Computed values

Q: What does PBEsol+D3(BJ) give for Al₂Pd₂Ce (Cmme)?
A: The density of states within about 0.4 eV of the Fermi energy is 2.022 states/eV per atom, the near-E_F spin polarization is 39.72 % and the maximum local spin moment is 0.578 μ_B.

Task: estimate the HSE06 result for AuSrF₄ (I4/mcm).
Answer: density of states within about 0.4 eV of the Fermi energy 0.436 states/eV per atom

Q: What does PBEsol give for a neutral platinum-site vacancy (V_Pt) in PtSbS (P2₁3) (24-atom supercell)?
A: The density of states within about 0.4 eV of the Fermi energy is 0.343 states/eV per atom.

Q: What does r2SCAN give for Ir₇CdV₈ (Fmmm) (two solute atoms near each other)?
A: The density of states within about 0.4 eV of the Fermi energy is 0.849 states/eV per atom.

Q: What does TASK give for a tantalum-for-niobium substitution (Ta_Nb) in Nb₂O₃ (niobium(III) oxide) (C2/c) (12.5% Ta doping)?
A: The density of states within about 0.4 eV of the Fermi energy is 0.220 states/eV per atom.

Q: What does HSEsol give for a phosphorus-for-tellurium substitution (P_Te) in Pd₉Sc₂Te (P4/mmm) (sublattice concentration 1/4)?
A: The density of states within about 0.4 eV of the Fermi energy is 0.276 states/eV per atom.

Q: What does MS-B86bl give for OsFeP2 (Pmc21)?
A: The density of states within about 0.4 eV of the Fermi energy is 0.369 states/eV per atom.

Task: estimate the PBEsol result for MnCo (Pm-3m).
Answer: density of states within about 0.4 eV of the Fermi energy 0.926 states/eV per atom, near-E_F spin polarization 73.20 % and maximum local spin moment 2.631 μ_B